Compound & System & Theory & Remark & Isotropic ¹¹⁵In hyperfine coupling [MHz] & Principal ¹¹⁵In hyperfine value (smallest in size) [MHz] & Principal ¹¹⁵In hyperfine value (middle in size) [MHz] & Principal ¹¹⁵In hyperfine value (largest in size) [MHz] \\
\hline
low-density a-InGaZnO$_{4}$ (ρ = 5.53 g/cm³) & In atom (neighbours O at 2.09, 2.13, 2.18, 2.21, 2.26 and 2.34 Å; nearest metal Zn at 2.93 Å; 5.14 Å from the defect) at an O vacancy (charge +1; the missing O was bonded to 2 In and 1 Ga; nearest metals Ga at 1.3 Å, In at 1.9 Å, In at 2.7 Å, Ga at 3.3 Å and Zn at 3.6 Å) & HSE06 on r2SCAN geometries & not checked against measurements; a learned potential made the glass; this method's Ga and In couplings were 30 to 70% too small in two measured radicals; the isotropic part lacks core polarization; this form is never the stable one in HSE06 & 54.3 & 52.6 & 52.9 & 57.4 \\